Computed values

r2SCAN + T-matrix and Boltzmann transport predicts that Sr at the C position in 3C-CSi [F$\bar{4}$3m] (q = +4, n$_{def}$ = 1 × 10²⁰ cm⁻³, no scattering by free carriers) (remark: this method missed its lab check on dopants that give free carriers; rough, as an atom is too loosely held to be harmonic) has a lattice thermal conductivity at 300 K with defect scattering from the mass difference only of 219 W m-1 K-1.

DFT (PBEsol) gives the Σ21 (541)[-111] symmetric tilt grain boundary in CsCl-type RuAl (remark: not checked against measurements) a separation work of 3.83 J m-2.

r2SCAN-D4//ωB97X-D3(BJ) predicts that the gas-phase dissociative electron attachment e⁻ + XeF4 → XeF3 + F⁻ (remark: not checked against measurements) has a 0 K thermochemical limit for the reaction of -0.88 eV.

r2SCAN meta-GGA predicts that an O atom (neighbours Zn at 1.86 Å (which has 4 O), Zn at 1.86 Å (5 O), In at 2.07 Å (6 O); 2.75 Å from the defect) at interstitial H (charge -1; as H on metal; nearest metals Zn at 1.6 Å, In at 1.9 Å, In at 3.0 Å, Zn at 3.3 Å and Zn at 3.3 Å) in amorphous phase of In-Ga-Zn-O with 2:2:1 cation stoichiometry (remark: such values missed their lab check; a learned potential made the glass; usually not the lowest form at this charge; includes a lasting rearrangement of the glass) has a ¹⁷O quadrupolar coupling constant C_Q of 4.40 MHz and an electric field gradient asymmetry parameter of 0.49.

PBE0-D3(BJ)//ωB97X-D3(BJ) gives the product complex of the gas-phase reaction SiCl3(CH2CH2CH3) + Si(OH)(NH2)3 → Si(NH2)3(OSiCl2(CH2CH2CH3)) + HCl (singlet; second reactant: a molecular model of a silanol on nitride; surface modeled: silicon nitride) (remark: not checked against measurements) an enthalpy relative to the separated reactants at 298 K of -84.9 kJ mol⁻¹.

scalar-relativistic r2SCAN predicts that a pair of neutral As and Xe atoms in vacuum (lowest electronic state identified) has an E(next) − E(lowest) for the electron configurations found at R = 0.3 Å of 0.96 eV, an E(next) − E(lowest) for the electron configurations found at R = 0.35 Å of 0.36 eV, an E(next) − E(lowest) for the electron configurations found at R = 0.4 Å of 0.86 eV, an E(next) − E(lowest) for the electron configurations found at R = 0.45 Å of 0.97 eV, an E(next) − E(lowest) for the electron configurations found at R = 0.5 Å of 0.21 eV and an E(next) − E(lowest) for the electron configurations found at R = 0.6 Å of 0.52 eV.

r2SCAN meta-GGA predicts that Ca-doped m-ZrO$_{2}$ (P21/c), 3.12 cat% Ca, with 1.56% compensating O vacancies (Zr$_{31}$CaO$_{63}$ SQS supercell, one configuration, matched to the polar phase's (001) plane at -1% biaxial strain, own lowest-energy orientation) (remark: not checked against measurements) has a shortest pseudocubic lattice parameter of 5.025 Å, an intermediate pseudocubic lattice parameter of 5.235 Å and a longest pseudocubic lattice parameter of 5.369 Å.

r2SCAN+rVV10 gives one Na atom on free-standing monolayer 1H-MoSe2 with a vacancy of one Mo and three of its Se neighbours (cut from the upper face) (where it lands from above, in a periodic sheet of 77 atoms) a HOMO energy relative to the vacuum level on the atom's side of -4.82 eV and a lowest unoccupied molecular orbital (LUMO) energy with respect to the vacuum on the atom's side of the sheet of -4.28 eV.